{"formula": "monoclinic Ti3Nb3Ta2C6", "sg": "Pm, No. 6", "xc": "DFT-r2SCAN", "density of states within about 0.4 eV of the Fermi level [states/eV per atom]": 0.390, "energy of mixing from Ti3TaC3 and Nb3TaC3 in the Cmcm structure [meV/atom]": -14.98}
{"formula": "orthorhombic Zr2TaGe6", "sg": "C222, No. 21", "xc": "TPSS", "density of states within about 0.4 eV of the Fermi level [states/eV per atom]": 0.329}
{"formula": "α-AgGaO2", "sg": "R-3m", "case": "Zr substituting for Ga, 1 in 7", "xc": "DFT-r2SCAN", "substitution energy [eV]": -2.90}
{"formula": "rhombohedral MgSn2As2", "sg": "R-3m, No. 166", "case": "(11-20) facet, t_film = 4.0 Å", "xc": "DFT-r2SCAN", "electron affinity [eV]": 4.49}
{"formula": "TaW3Mo4", "sg": "Immm", "xc": "DFT-HSE06", "remark": "doubtful: it includes the strain energy of another functional's geometry", "energy of formation [eV per atom]": -0.06}
{"formula": "Sc4InAl", "case": "slab model of the (11-20) surface, slab thickness of about 7 Å", "xc": "DFT-r2SCAN", "density of states within about 0.2 eV of the Fermi level [states/eV per atom]": 1.191}
{"formula": "tetragonal MnAuAg", "sg": "I4mm, No. 107", "xc": "DFT-r2SCAN", "lattice constant a [Å]": 3.376, "lattice constant c [Å]": 8.801, "density [g/cm³]": 11.91, "mean distance to the nearest neighbour [Å]": 2.769, "shortest distance between two atoms [Å]": 2.750}
{"formula": "orthorhombic BaPtPdAl2", "sg": "Cmme, No. 67", "case": "Sr_Ba center, 1 out of 6", "xc": "N12", "density of states within about 0.4 eV of the Fermi level [states/eV per atom]": 0.577}